compound  space group  functional  total magnetic moment per atom [μB per atom]
FeP<sub>3</sub>O<sub>11</sub>  C2/c, monoclinic  r2SCAN+U  0.00